Simulation summary

adsorbed atomic F on Al-terminated Al$_{3}$Ta(110) precovered with 8.6 × 10¹⁴ C atoms/cm², surface cell area 1.4 nm² by rev-vdW-DF2 (remark: this method missed its lab check on clean surfaces; the surface itself rearranges; the layer rearranges into a lower form than its reference; an adsorbed state may be short-lived; the layer has a lower arrangement that the search missed; may include a further rebuilding of the surface) => surface binding energy of the adsorbate, E$_{b}$ (negative if bound) -6.58 eV
MoO$_{2}$Cl$_{2}$ adsorbed on a clean amorphous HfO$_{2}$ surface, molecular adsorption, coverage 0.84 nm⁻² by ωB97M-V//r2SCAN+rVV10 (remark: not checked against measurements; one small patch, and a learned potential made the glass) => adsorption energy, negative when adsorption is favourable -3.08 eV
WF$_{6}$ adsorbate on a clean TaC(100) substrate, molecular adsorption, coverage 0.78 nm⁻² by vdW-DF2 (remark: the same calculation in r2SCAN+rVV10 missed its lab check) => adsorption energy, negative when adsorption is favourable -2.79 eV
TaBr$_{5}$ on Si-terminated TaSi$_{2}$(10$\bar{1}$2) with 6.5 preadsorbed CH$_{3}$ per nm², surface cell area 1.53 nm² by RPBE//rev-vdW-DF2 (remark: the same calculation in rev-vdW-DF2 missed its lab check on clean surfaces; the surface itself rearranges) => surface binding energy of the adsorbate, E$_{b}$ (negative if bound) 0.33 eV
N$_{2}$ on bare La$_{2}$O$_{3}$(0001) in its hexagonal polymorph, molecular adsorption, coverage 0.83 nm⁻² by ωB97M-V//r2SCAN+rVV10 => adsorption energy, negative when adsorption is favourable -0.20 eV
MoBr$_{4}$ on Si-terminated tetragonal MoSi$_{2}$(112) with 7.3 preadsorbed H atoms per nm², surface cell area 1.24 nm² by r2SCAN+rVV10//rev-vdW-DF2 (remark: the same calculation in rev-vdW-DF2 missed its lab check on clean surfaces; the surface itself rearranges; the layer rearranges into a higher form than its reference, and a lower one may exist) => surface binding energy of the adsorbate, E$_{b}$ (negative if bound) -1.85 eV
SiI$_{3}$CH$_{3}$(ads) on the mixed Si–Ti termination of C54-TiSi$_{2}$(131) (unit cell edges a < b < c) by r2SCAN+rVV10//rev-vdW-DF2 (remark: the same calculation in rev-vdW-DF2 missed its lab check; an adsorbate has partly split; some starts fell apart, so it may be short-lived) => surface binding energy of the adsorbate, E$_{b}$ (negative if bound) -2.62 eV, formation energy (gas-phase reference states: CH$_{4}$, SiH$_{4}$, HI, H$_{2}$) -4.65 eV
SiH$_{3}$CH$_{3}$ on Si-terminated CoSi$_{2}$(111) with 5.4 preadsorbed CH$_{3}$ per nm², surface cell area 1.12 nm² by optB88-vdW//rev-vdW-DF2 (remark: the same calculation in rev-vdW-DF2 missed its lab check on clean surfaces; the surface itself rearranges) => surface binding energy of the adsorbate, E$_{b}$ (negative if bound) -0.45 eV, ΔΔE_ads vs. clean surface (positive = weaker binding) -0.10 eV
Co(iPr-dad)2 adsorbed on Co/Si-terminated CoSi(100) precovered with 1.9 N(CH3)2 per nm², 1.56 nm² cell, iPr-dad: 1,4-diisopropyl-1,4-diazabutadiene by rev-vdW-DF2 (remark: this method missed its lab check on clean surfaces) => surface binding energy of the adsorbate, E$_{b}$ (negative if bound) -1.35 eV, ΔΔE_ads vs. clean surface (positive = weaker binding) 0.82 eV
Ru(cymene)(chd) adsorbed on Ru(0001) precovered with 7.5 O per nm², 1.59 nm² cell, chd: 1,3-cyclohexadiene, cymene: p-cymene by r2SCAN+rVV10//rev-vdW-DF2 (remark: the same calculation in rev-vdW-DF2 missed its lab check on clean surfaces; includes a transfer of charge that depends on the cell, and is probably overstated) => surface binding energy of the adsorbate, E$_{b}$ (negative if bound) -1.52 eV
atomic N adsorbed on bare 4H-SiC(11-20), coverage 0.93 per nm² by rev-vdW-DF2//r2SCAN+rVV10 (remark: the same calculation in r2SCAN+rVV10 missed its lab check; a bond of the surface opens) => adsorption energy, negative when adsorption is favourable -4.62 eV, E$_{ads}$ (vs. ½ N$_{2}$) 0.54 eV
TMIn on the bare ZrN(100) surface, molecular adsorption, coverage 0.73 nm⁻² by rev-vdW-DF2 (remark: the same calculation in r2SCAN+rVV10 missed its lab check; at best metastable, as a reacted form is lower in r2SCAN+rVV10) => adsorption energy, negative when adsorption is favourable -1.51 eV
SiH$_{3}$CH$_{3}$ on Si-terminated NiSi$_{2}$(111) with 7.8 preadsorbed CO per nm², surface cell area 1.15 nm² by rev-vdW-DF2 (remark: this method missed its lab check on clean surfaces; an adsorbed state may be short-lived; the layer has a lower arrangement that the search missed; the layer is metastable) => surface binding energy of the adsorbate, E$_{b}$ (negative if bound) -0.39 eV, ΔΔE_ads vs. clean surface (positive = weaker binding) -0.12 eV
InMe3 adsorbed on bare tetragonal SrTiO3(001), SrO-ended, molecular adsorption, coverage 0.83 nm⁻² by r2SCAN+rVV10 (remark: not checked against measurements; the real surface's reconstruction is left out) => adsorption energy, negative when adsorption is favourable -2.21 eV
MgCp2 adsorbed on bare InP(110), molecular adsorption, coverage 0.68 nm⁻² by RPBE-D3//r2SCAN+rVV10 (remark: the same calculation in r2SCAN+rVV10 missed its lab check; partly dissociated, with a bond stretched by over 18%) => adsorption energy, negative when adsorption is favourable -1.09 eV
atomic I adsorbed on IrSi(011) (indexed with b < a < c, Si termination) pre-dosed to 4.4 PF$_{3}$ per nm², surface cell area 1.57 nm² by optB88-vdW//rev-vdW-DF2 (remark: the same calculation in rev-vdW-DF2 missed its lab check on clean surfaces) => surface binding energy of the adsorbate, E$_{b}$ (negative if bound) -2.16 eV, ΔΔE_ads vs. clean surface (positive = weaker binding) 0.40 eV
SiH3N(CH3)2 adsorbed on Ru/Si-terminated CsCl-type RuSi(110) precovered with 3.1 PF3 per nm², 0.97 nm² cell by optB88-vdW//rev-vdW-DF2 (remark: the same calculation in rev-vdW-DF2 missed its lab check on clean surfaces) => surface binding energy of the adsorbate, E$_{b}$ (negative if bound) -1.48 eV
Rh(MeCp)(chd) adsorbed on Rh(111) precovered with 10.2 H per nm², 1.57 nm² cell, chd: 1,3-cyclohexadiene by RPBE//rev-vdW-DF2 (remark: the same calculation in rev-vdW-DF2 missed its lab check on clean surfaces) => surface binding energy of the adsorbate, E$_{b}$ (negative if bound) 0.53 eV, ΔΔE_ads vs. clean surface (positive = weaker binding) 0.02 eV
NH$_{3}$ adsorbed on (111)-oriented iridium after prior adsorption of 1.2 C₅H₅ groups per nm², surface cell area 1.61 nm² by optB88-vdW//rev-vdW-DF2 (remark: the same calculation in rev-vdW-DF2 missed its lab check on clean surfaces) => surface binding energy of the adsorbate, E$_{b}$ (negative if bound) -1.02 eV
H$_{2}$ adsorbate on a clean GaAs(110) substrate, molecular adsorption, coverage 0.74 nm⁻² by rev-vdW-DF2//r2SCAN+rVV10 (remark: the same calculation in r2SCAN+rVV10 missed its lab check) => adsorption energy, negative when adsorption is favourable -0.06 eV
C5H5N adsorbed on bare InAs(110), molecular adsorption, coverage 0.64 nm⁻² by RPBE-D3//r2SCAN+rVV10 (remark: the same calculation in r2SCAN+rVV10 missed its lab check) => adsorption energy, negative when adsorption is favourable -0.96 eV
ClF3 adsorbed on hydroxylated β-Ga2O3(010), with 5.8 terminal OH and 5.8 bridging OH per nm², coverage 0.73 per nm², intact by RPBE-D3//r2SCAN+rVV10 (remark: not checked against measurements; partly dissociated, with a bond stretched by over 18%; at best metastable, as a reacted form is lower in r2SCAN+rVV10) => adsorption energy, negative when adsorption is favourable -0.94 eV
MeOH adsorbed on α-cristobalite SiO2(101) with 4.9 OCH3 per nm², coverage 0.61 per nm², intact by RPBE-D3//r2SCAN+rVV10 (remark: not checked against measurements; distant slab atoms move, so it may depend on the cell's size) => adsorption energy, negative when adsorption is favourable -0.43 eV
single I atom bound to the Si-terminated tetragonal WSi$_{2}$(112) slab already carrying 4.8 Cl adatoms per nm², surface cell area 1.24 nm² by optB88-vdW//rev-vdW-DF2 (remark: the same calculation in rev-vdW-DF2 missed its lab check on clean surfaces; the surface itself rearranges; the layer rearranges into a higher form than its reference, and a lower one may exist) => surface binding energy of the adsorbate, E$_{b}$ (negative if bound) -2.05 eV, ΔΔE_ads vs. clean surface (positive = weaker binding) 0.70 eV
AlI$_{3}$ adsorbed at Al/Ni-terminated NiAl(110) with 1.2 nm⁻² of pre-adsorbed iPr-dad, 1.64 nm² cell, iPr-dad: 1,4-diisopropyl-1,4-diazabutadiene by rev-vdW-DF2 (remark: this method missed its lab check on clean surfaces; an adsorbed state may be short-lived) => surface binding energy of the adsorbate, E$_{b}$ (negative if bound) -2.37 eV
F$_{2}$ adsorbed on fluorinated anatase TiO$_{2}$(101), with 5.2 terminal F and 5.2 bridging F per nm², molecular adsorption, coverage 0.86 nm⁻² by r2SCAN+rVV10 (remark: not checked against measurements; at best metastable, as a reacted form is lower in r2SCAN+rVV10) => adsorption energy, negative when adsorption is favourable -0.16 eV
OH adsorbed on a free monolayer of MoSe2, coverage 0.66 per nm², intact by HSE06-D3//r2SCAN+rVV10 (remark: not checked against measurements; at best metastable, as a reacted form is lower in r2SCAN+rVV10) => adsorption energy, negative when adsorption is favourable -0.48 eV
CO on AlN(10$\bar{1}$0) with full NH$_{2}$ coverage of the top Al atoms and full H coverage of the top N atoms (one per atom), molecular adsorption, coverage 1.08 nm⁻² by HSE06-D3//r2SCAN+rVV10 (remark: not checked against measurements) => adsorption energy, negative when adsorption is favourable -0.19 eV
NH2 adsorbed on TiN(111), with a full layer of F in the places of the next N, coverage 1.08 per nm², intact by r2SCAN+rVV10 (remark: not checked against measurements; an idealized termination; a bond of the surface opens) => adsorption energy, negative when adsorption is favourable -2.08 eV
SiH$_{3}$N(CH$_{3}$)$_{2}$ adsorbed on Cl-precovered (9.1 nm⁻²) Si-terminated NbSi$_{2}$(10$\bar{1}$2), surface cell area 1.53 nm² by optB88-vdW//rev-vdW-DF2 (remark: the same calculation in rev-vdW-DF2 missed its lab check on clean surfaces; the surface itself rearranges; an adsorbed state may be short-lived; the layer has a lower arrangement that the search missed; the search may have missed a lower arrangement of the layer; may include a further rebuilding of the surface) => surface binding energy of the adsorbate, E$_{b}$ (negative if bound) -0.63 eV
atomic I adsorbed on Al-terminated θ-CuAl2(001) precovered with 15.7 Al per nm², surface cell area 1.46 nm² by rev-vdW-DF2 (remark: this method missed its lab check on clean surfaces) => surface binding energy of the adsorbate, E$_{b}$ (negative if bound) -2.80 eV, ΔΔE_ads vs. clean surface (positive = weaker binding) 0.05 eV
SiF$_{4}$ bound to the Si-terminated (210) face of HfSi (unit cell with b < c < a) by rev-vdW-DF2 (remark: this method missed its lab check) => surface binding energy of the adsorbate, E$_{b}$ (negative if bound) -0.37 eV, E$_{form}$ (ref. HF(g), SiH$_{4}$(g), H$_{2}$(g)) -5.52 eV